Calculations on BaLaZn2Si2 in P-3m1 with AM05 yield a theoretical energy gap of 0.0 eV.

Calculations on TaIrGe in F-43m with rev-vdW-DF2 yield an E_f of -0.5 eV/atom.

Calculations on Ca2In2O5 in I-42m with DFT (PBEsol) yield an electron effective mass m* of 0.31 m_e.

With HSE06 hybrid DFT, we obtain for layered hexagonal MgMoN2 (uniaxial strain ε = -0.8% along [11-20]) a theoretical energy gap of 1.3 eV.

With HSE06 hybrid DFT, we obtain for SrGaH5 in F-43m (same cell size and shape as BaGaH5) an average nearest-neighbor distance of 1.968 Å and a ⟨d_NN⟩ (Sr site, 16-fold coordination) of 2.916 Å.

With HSE06 hybrid DFT, we obtain for YPt5Al2 in I4/mmm an average DOS within approximately ±0.2 eV of the Fermi level of 0.170 states/eV per atom, a Voigt–Reuss–Hill shear modulus of 80.14 GPa, a VRH Young's modulus of 210.7 GPa, a single-crystal elastic constant C11 of 277.7 GPa, a single-crystal elastic constant C12 of 152.0 GPa and a single-crystal elastic constant C13 of 143.7 GPa.

Measurements on GeS2 (amorphous) find an optical gap of 3.07 eV (298 K, Tauc gap). Calculations on GeS2 in P3121 with HSE06 hybrid DFT yield a theoretical energy gap of 3.1 eV.

With HSE06 hybrid DFT, we obtain for InGa2PSb2 in I-4m2 a theoretical energy gap of 0.6 eV.